Computed values

In in place of one Mo atom 2.4 Å below the Si-terminated hexagonal MoSi2(10-11) surface / rev-vdW-DF2 (remark: metastable, as a structure with a displaced host atom lies over 1 eV lower) / height of In relative to the top atomic plane of the clean surface -2.23 Å / In offset from the lattice site 0.18 Å / In–Si NN distance 2.68 Å / In–Mo NN distance 3.08 Å / Bader effective charge of In 0.37 e / largest atomic displacement in the host lattice 0.53 Å